When the gas-phase dissociative electron attachment e⁻ + tBuOH → (CH3)2COH⁻ + CH3 (parent molecule: tert-butanol) is calculated with r2SCAN-D4//ωB97X-D3(BJ) (remark: not checked against measurements), the thermochemical threshold energy at 0 K is 3.38 eV.

When the gas-phase dissociative ionization e⁻ + SnMeCl → SnCl + CH3⁺ + 2 e⁻ is calculated with PBE0-D3(BJ)//ωB97X-D3(BJ) (remark: not checked against measurements), the thermochemical threshold energy at 0 K is 12.31 eV.

We ran r2SCAN-D4//ωB97X-D3(BJ) on MoF<sub>4</sub>⁻ formation from gaseous MoF<sub>4</sub>(NH<sub>2</sub>) by electron-induced dipolar dissociation with loss of NH<sub>2</sub>⁺ (remark: not checked against measurements) and found that its thermochemical threshold energy at 0 K is 12.00 eV.

When the gas-phase dissociative ionization e⁻ + MgCl(NHtBu) → MgCl + NHtBu⁺ (rearranged) + 2 e⁻ is calculated with PBE0-D3(BJ)//ωB97X-D3(BJ) (remark: not checked against measurements), the thermochemical threshold energy at 0 K is 8.03 eV.

We ran r2SCAN-D4//ωB97X-D3(BJ) on the reaction InFCl(g) + e⁻ → InF⁺(g) + Cl(g) + 2e⁻ (remark: not checked against measurements) and found that its thermochemical threshold energy at 0 K is 11.81 eV.

We ran ωB97M-V//ωB97X-D3(BJ) on the gas-phase dissociative ionization e⁻ + Rh(hfac)(C2H4) → Rh(hfac) + C2H4⁺ + 2 e⁻ (hfac: hexafluoroacetylacetonato) (remark: not checked against measurements; a ground state's spin is unsure) and found that its thermochemical threshold energy at 0 K is 11.90 eV.

We ran ωB97M-V//ωB97X-D3(BJ) on the gas-phase dissociative electron attachment e⁻ + Cu(acac)(CO) → Cu(acac)⁻ + CO (acac: acetylacetonato) (remark: not checked against measurements) and found that its thermochemical threshold energy at 0 K is 1.10 eV.

When the electron-attachment-induced cleavage of vapor-phase CBr<sub>2</sub>I<sub>2</sub> into neutral CBrI<sub>2</sub> and the atomic bromine anion is calculated with PBE0-D3(BJ)//ωB97X-D3(BJ) (remark: not checked against measurements), the thermochemical threshold energy at 0 K is -1.15 eV.

We ran CCSD(T)//ωB97X-D3(BJ) on the reaction GeOCl<sub>2</sub>(g) + e⁻ → GeOCl⁺(g) + Cl(g) + 2e⁻ (remark: not checked against measurements) and found that its thermochemical threshold energy at 0 K is 12.73 eV.

We ran r2SCAN-D4//ωB97X-D3(BJ) on the SbBr<sub>3</sub>⁻ + O dissociation channel of electron attachment to an isolated SbOBr<sub>3</sub> molecule (remark: not checked against measurements) and found that its thermochemical threshold energy at 0 K is 0.40 eV.

When the gas-phase ion-pair formation e⁻ + InMeCl2 → InMeCl⁺ + Cl⁻ + e⁻ is calculated with B2GP-PLYP-D3(BJ)//ωB97X-D3(BJ) (remark: not checked against measurements), the thermochemical threshold energy at 0 K is 7.30 eV.

When the gas-phase dissociative ionization e⁻ + NbO(NH2)2 → NbO(NH2)⁺ + NH2 + 2 e⁻ is calculated with B2GP-PLYP-D3(BJ)//ωB97X-D3(BJ) (remark: not checked against measurements), the thermochemical threshold energy at 0 K is 11.29 eV.